formula  theory  remark  result
hexagonal SrPd5(10-10) on a wurtz-stannite AgCd2GaS4(010) substrate  r2SCAN+rVV10  this method failed a lab check: work of separation  work of separation 1.68 J/m^2
cubic TaC(100) deposited on cubic AlAs(110)  r2SCAN+rVV10 with HSE06 band edges  this method failed a lab check: a barrier's change between two metals on one substrate  n-type SBH 1.05 eV; p-type SBH 0.93 eV